| Crystal | Symmetry | Case | Method | Remark | Result |
|---|---|---|---|---|---|
| TiFeRhAl | F-43m | Ge replacing Al, optimal growth conditions for forming the defect | r²SCAN with HSE06 band edges | - | formation energy (charge +1, Fermi level at VBM) 0.57 eV; formation energy (charge 0, Fermi level at VBM) 1.86 eV |
| wurtzite beryllium monoxide | - | diffusion of interstitial N, q = -1 | CCSD(T) embedded in RPA+ | this method missed its lab check | migration energy for three-dimensional diffusion 1.77 eV |
| Rb2GeS3 | C2/m | Rb vacancy, crystallographic site 4i, (x, y, z) = (0.08, 0, 0.36) | r²SCAN+rVV10 with HSE06 band edges | further charges may be stable | charge-state transition level (0/-) referenced to the VBM 1.11 eV; charge-state transition level (0/-) under the CBM 2.28 eV |
| Cu2BeSiTe4 | I-42m | N replacing Te, optimal growth conditions for forming the defect | r²SCAN+rVV10 with HSE06 band edges | - | formation energy (charge 0, Fermi level at VBM) 3.22 eV; formation energy (charge -1, Fermi level at VBM) 3.26 eV |
| monoclinic lanthanum(III) phosphate(011) | - | O-terminated, with O and La beneath, from the bulk band edges | r2SCAN | - | electron affinity 2.05 eV |
| LaRhO3 | Pnma | interstitial La | HSE06 | - | charge-state transition level (3+/2+) referenced to the VBM 1.60 eV; charge-state transition level (3+/2+) under the CBM 0.54 eV |
| GeSiSe3 | C2/m | Se vacancy, 4i, frac. coords. 0.31 0 0.12, growth conditions minimizing the defect's E_form | r²SCAN+rVV10 with HSE06 band edges | further charges may be stable; From another starting structure this defect rearranged the whole cell, so a lower form exists, its energies are upper limits, and its levels may be wrong | formation energy ΔE_f with the Fermi level at the center of the bandgap 0.69 eV |
| bulk 2H-tungsten(IV) sulfide | - | diffusion of interstitial Ti, q = +2, unpaired electrons: 2 | r2SCAN | r2SCAN's barrier changed by -0.15 eV from the smaller supercell to the larger, so it may not be converged in the cell's size | 2D migration barrier in the (0 0 1) plane 1.04 eV |
| Na2YbCdSb2(010) | Pmc2_1 | Sb-terminated, with Na beneath | r²SCAN+rVV10 | - | electron work function 3.96 eV |
| Cd3Te2Se | Cc | Se antisite on the Cd site, Wyckoff site 4a, x = 0.0, y = 0.24, z = 0.52 | DD-RSH-CAM | further charges may be stable | charge-state transition level (2+/+) referenced to the VBM 0.19 eV; charge-state transition level (2+/+) under the CBM 1.68 eV; charge-state transition level (+/0) referenced to the VBM 0.43 eV; charge-state transition level (+/0) under the CBM 1.44 eV; charge-state transition level (0/2-) referenced to the VBM 1.57 eV; charge-state transition level (0/2-) under the CBM 0.31 eV |
| GaAl2As3(010) | Cc | GaAlAs2-terminated, with Al2As2 beneath | r2SCAN | - | E_CBM − E_SS (lowest unoccupied surface state) 0.54 eV; direction-averaged surface stress (tensile positive) 0.6 N/m |
| Na5Nd4Si4O16F | I-4 | Mg replacing Nd | DD-RSH-CAM | further charges may be stable; 4f levels left out | charge-state transition level (0/-) referenced to the VBM 2.65 eV; charge-state transition level (0/-) under the CBM 5.78 eV |
| BaTiSeS2(041) | C222_1 | terminated by S (out of BaSeS2), with BaSe (out of BaSeS2) and Ti beneath and, on the other side, terminated by 2 S (out of BaSeS2), with Ti, BaSeS (out of BaSeS2) and Ti beneath | r2SCAN | - | averaged surface energy E_surf 0.37 J/m²; directionally averaged mean tensile surface stress f 0.6 N/m |
| CdGaON | Pca2_1 | N vacancy | r²SCAN with HSE06 band edges | further charges may be stable | charge-state transition level (3+/+) referenced to the VBM 0.66 eV; charge-state transition level (3+/+) under the CBM 0.99 eV |
| Zn3GaAlSe6 | R3 | Al antisite on the Ga site, optimal growth conditions for forming the defect | r²SCAN with HSE06 band edges | - | formation energy (charge +1, Fermi level at VBM) -0.12 eV; formation energy (charge 0, Fermi level at VBM) -0.02 eV; formation energy (charge -1, Fermi level at VBM) 2.87 eV; formation energy (charge -2, Fermi level at VBM) 5.51 eV |
| diamond-cubic carbon | - | diffusion of interstitial Ge, q = 0, unpaired electrons: 2 | HSE06 | If the spin changes on the way, to 0 unpaired electrons, the barrier in r2SCAN could be as low as 7.22 eV, or lower if opposite spins part; If the spin changes on the way, to 0 unpaired electrons, the barrier in HSE06 could be as low as 7.20 eV, or lower if opposite spins part | migration barrier in all three dimensions 7.91 eV |